At the harmonic transition-state theory on optB88-vdW//rev-vdW-DF2 level, the reaction H2O* + Cl* → HCl* + OH* on Si-terminated C49-TiSi2(021) (axes a < c < b) (remark: the same calculation in rev-vdW-DF2 missed its lab check on barriers) shows a log10 of the forward rate constant in s⁻¹ (200 °C, per site at unit coverages) of 5.7, a log10 of the forward rate constant in s⁻¹ (300 °C, per site at unit coverages) of 6.8, a log10 of the forward rate constant in s⁻¹ (400 °C, per site at unit coverages) of 7.5 and a log10 of the backward rate constant in s⁻¹ (300 °C, per site at unit coverages) of 7.8.